Calculated properties

Task: estimate the GFN1-xTB (tight binding) result for indium gallium aluminum nitride (In$_2$Ga$_3$AlN$_6$) [P3m1, no. 156].
Answer: bulk modulus K 90 GPa

Task: estimate the GGA-PBEsol result for zirconium titanium niobium nitride (ZrTi$_2$NbN$_4$) [P4/mmm, no. 123].
Answer: bulk modulus K 292 GPa

Task: estimate the GGA-PBEsol result for the Zr-Ir-Ga compound ZrIrGa$_5$ [P4/mmm, no. 123].
Answer: bulk modulus K 124 GPa

Task: estimate the SevenNet-l3i5 (machine-learned potential) result for Eu2AgMg [Amm2] (remark: doubtful: it relaxed to a cell whose proportions differ from the given one's by over 8%).
Answer: bulk modulus K 27 GPa